DFT results

The Cl$_{\mathrm{O}}$–C$_{\mathrm{O}}$ center in beta-gallium sesquioxide (ground-state configuration in each charge state) was studied in DFT (r2SCAN) (remark: not checked against measurements), where its relaxation volume (charge state -1, electron reservoir at the VBM) equals 20.3 Å3, its relaxation volume (charge state -1, electron reservoir at the CBM) equals 13.1 Å3, its strain derivative of the defect formation energy, dE_f/dε, for biaxial tension in the (001) plane, q = -1, E$_F$ at the VBM equals -302 meV/% and its strain coefficient of the formation energy for uniaxial stress along [100], tension positive, charge state q = -1, E$_F$ = VBM equals -87 meV/%.

Within hybrid DFT (HSE06), the V$_{\mathrm{S}}$–V$_{\mathrm{S}}$ center in zinc-blende ZnS [F-43m] (ground-state configuration in each charge state) (remark: not checked against measurements) is found to have an Ω$_{rel}$ at q = 0 of -28.7 Å3, a min. slope of formation energy vs. (001) biaxial tensile strain across orientational variants of the defect, charge 0 of 99 meV/%, a biaxial strain coefficient of the defect formation energy ((001) plane, tensile positive), highest value over all orientations, charge state 0 of 116 meV/%, a strain derivative of the defect formation energy for uniaxial stress along [110] (tensile strain positive), charge state 0, minimum over defect orientations of 29 meV/% and a highest slope of formation energy vs. tensile strain among defect orientations, uniaxial stress along [110], charge 0 of 89 meV/%.

Within DFT (PBEsol), In on Ti's site next to a vacancy of Ti in C54 TiSi2 [Fddd] (in the lowest form on its migration path) (remark: a rival form or path lies close; not checked against measurements) is found to have a V$_{rel}$ of 6.5 Å3.

A Ni$_{\mathrm{Si}}$ center in sinoite (disilicon dinitride oxide) (ground-state configuration in each charge state) was studied in hybrid DFT (HSE06) (remark: not checked against measurements), where its relaxation volume (charge state -1, electron reservoir at the VBM) equals 9.0 Å3 and its relaxation volume (charge state -1, electron reservoir at the CBM) equals -0.2 Å3.

Within DD-r²SCAN, a Co$_{\mathrm{C}}$ center in C (carbon) [Fd-3m] (ground-state configuration in each charge state) is found to have an Ω$_{rel}$ at q = 0 of 7.8 Å3, a min. slope of formation energy vs. (001) biaxial tensile strain across orientational variants of the defect, charge 0 of -470 meV/%, a biaxial strain coefficient of the defect formation energy ((001) plane, tensile positive), highest value over all orientations, charge state 0 of -373 meV/%, a strain derivative of the defect formation energy for uniaxial stress along [110] (tensile strain positive), charge state 0, minimum over defect orientations of -311 meV/% and a highest slope of formation energy vs. tensile strain among defect orientations, uniaxial stress along [110], charge 0 of -155 meV/%.

O on C's site next to a vacancy of C in 3C-SiC [F-43m] (in the lowest form on its migration path) was studied in DFT (r2SCAN) (remark: a rival form or path lies close; not checked against measurements), where its relaxation volume (charge state +2, electron reservoir at the VBM) equals -1.5 Å3 and its relaxation volume (charge state +2, electron reservoir at the CBM) equals -2.4 Å3.

Zr on Al's site in B2 RuAl [Pm-3m] was studied in DFT (r2SCAN) (remark: not checked against measurements), where its V$_{rel}$ equals 8.6 Å3, its formation energy sensitivity to equibiaxial tensile strain in the (001) plane, ∂E$_{form}$/∂ε equals -127 meV/% and its ∂E$_{form}$/∂ε for [100] uniaxial loading with free lateral relaxation, tensile strain positive equals -43 meV/%.

A S$_{\mathrm{i}}$ center in Ge (germanium) (in the energetically most favorable arrangement on its migration route) was studied in DFT (r2SCAN) (remark: this method missed its lab check), where its Ω$_{rel}$ at q = 0 equals 24.7 Å3.